Task: estimate the MS2 result for Sn2Si2Ge3C (space group Cmm2) (remark: doubtful: it includes the strain energy of another functional's geometry).
Answer: mixing energy relative to Sn2Si5C and Sn2Ge5C in the Cmm2 structure -25.60 meV/atom